tetragonal LiBeP [P4/nmm, tetragonal] (+1.5% (001) biaxial strain) was studied in r2SCAN, where its strain energy per atom equals 3.146 meV per atom and its mean biaxial stress (tension positive) equals 2.656 GPa.
Within PET-OMat-S (machine-learned potential), monoclinic Si5GeN8 [Pm, monoclinic] (+2% (001) biaxial strain) is found to have a strain energy per atom of 11.34 meV per atom and a mean biaxial stress (tension positive) of 8.083 GPa.
ilmenite-type magnesium metasilicate (+3% (0001) biaxial strain) was studied in MACE-MPA-0 (machine-learned potential), where its strain energy per atom equals 25.07 meV per atom and its mean biaxial stress (tension positive) equals 14.19 GPa.
Within LDA, cubic tungsten(VI) oxide [Pm-3m, cubic] (-1% (110) biaxial strain) is found to have a strain energy per atom of 4.016 meV per atom and a mean biaxial stress (tension positive) of -4.891 GPa.
A15 Nb3Ir (+1.2% (001) biaxial strain) was studied in PET-OMAD-S (machine-learned potential), where its strain energy per atom equals 5.734 meV per atom and its mean biaxial stress (tension positive) equals 4.497 GPa.
Within PET-OMat-S+D3(BJ) (machine-learned potential), monoclinic Zn2SiGeP4 [Pc, monoclinic] ((010) in-plane biaxial strain of +3.6%, no out-of-plane cell relaxation) is found to have a strain energy per atom of 30.04 meV per atom and a mean biaxial stress (tension positive) of 6.383 GPa.
Within Stillinger-Weber (force field), monoclinic Zn10SSe8Te [Cm, monoclinic] (-2% (001) biaxial strain) is found to have a strain energy per atom of 7.218 meV per atom and a mean biaxial stress (tension positive) of -2.561 GPa.
orthorhombic CdZn3S2Te2 [Cmm2, orthorhombic] (+1.5% strain along [001], no Poisson relaxation) was studied in PET-OMAD-S (machine-learned potential), where its strain energy per atom equals 1.295 meV per atom and its applied uniaxial stress (σ > 0 for tension) equals 1.106 GPa.
rhombohedral TiNbRu4Al2 [R-3m, rhombohedral] (-1% (0001) biaxial strain) was studied in PET-OMat-S (machine-learned potential), where its strain energy per atom equals 3.344 meV per atom and its mean biaxial stress (tension positive) equals -3.722 GPa.
hexagonal TaNbN2 [P-6, hexagonal] ((0001) in-plane biaxial strain of -2.4%, no out-of-plane cell relaxation) was studied in PET-OMat-S (machine-learned potential), where its strain energy per atom equals 31.52 meV per atom and its mean biaxial stress (tension positive) equals -19.05 GPa.
Within PBEsol, hexagonal Sr2Pd5Cd5 [P-6m2, hexagonal] (+2.4% (0001) biaxial strain) (remark: doubtful) is found to have a strain energy per atom of 9.102 meV per atom.
Within PET-OMat-S (machine-learned potential), monoclinic Co4HfZrSi4 [C2/m, monoclinic] (uniaxial strain ε = -0.75% along [001]) is found to have a strain energy per atom of 0.535 meV per atom and an applied uniaxial stress (σ > 0 for tension) of -1.632 GPa.
Within PET-OMat-S (machine-learned potential), tetragonal Ba2RuSnO6 [P4/mmm, tetragonal] (uniaxial strain ε = +1% along [100]) is found to have a strain energy per atom of 0.874 meV per atom and an applied uniaxial stress (σ > 0 for tension) of 1.976 GPa.
Within PET-OMat-S (machine-learned potential), cubic MgNiCr4O8 [F-43m, cubic] (+3.6% (111) biaxial strain) is found to have a strain energy per atom of 25.66 meV per atom and a mean biaxial stress (tension positive) of 10.04 GPa.
orthorhombic CaZn2Cu3 [Cmmm, orthorhombic] (uniaxial strain ε = -1.5% along [100]) was studied in r2SCAN, where its strain energy per atom equals 1.044 meV per atom and its applied uniaxial stress (σ > 0 for tension) equals -1.436 GPa.
Within LDA, wurtzite indium(III) antimonide (-1% (0001) biaxial strain) is found to have a strain energy per atom of 2.105 meV per atom and a mean biaxial stress (tension positive) of -1.013 GPa.
Within LDA, cubic Mg2AuAg [Fm-3m, cubic] (+3% (111) biaxial strain) (remark: doubtful) is found to have a strain energy per atom of 15.69 meV per atom.
tetragonal Ag2MnSnS4 [I-42m, tetragonal] ((001) in-plane biaxial strain of +2%, no out-of-plane cell relaxation) was studied in MACE-MPA-0 (machine-learned potential), where its strain energy per atom equals 6.255 meV per atom and its mean biaxial stress (tension positive) equals 1.986 GPa.
Within PBEsol, trigonal Al3P2As [P3m1, trigonal] (+1.5% strain along [0001], no Poisson relaxation) is found to have a strain energy per atom of 2.250 meV per atom and an applied uniaxial stress (σ > 0 for tension) of 2.311 GPa.
rhombohedral NaLiSb2F12 [R-3m, rhombohedral] (-0.8% (10-10) biaxial strain) was studied in RPBE, where its strain energy per atom equals 0.267 meV per atom and its mean biaxial stress (tension positive) equals -0.269 GPa.
trigonal SiGe [P3m1, trigonal] (uniaxial strain ε = +1% along [1-100]) was studied in LDA, where its strain energy per atom equals 0.936 meV per atom and its applied uniaxial stress (σ > 0 for tension) equals 1.540 GPa.
monoclinic Sn2GeSi5 [Pm, monoclinic] (+4.5% (100) biaxial strain) was studied in r2SCAN, where its strain energy per atom equals 46.63 meV per atom and its mean biaxial stress (tension positive) equals 6.495 GPa.
orthorhombic HfTi3O8 [C222, orthorhombic] ((001) in-plane biaxial strain of -3%, no out-of-plane cell relaxation) was studied in PBEsol, where its strain energy per atom equals 29.63 meV per atom and its mean biaxial stress (tension positive) equals -13.54 GPa.
monoclinic PtSSe [C2/m, monoclinic] (-1.6% (001) biaxial strain) was studied in LDA, where its strain energy per atom equals 6.556 meV per atom and its mean biaxial stress (tension positive) equals -3.765 GPa.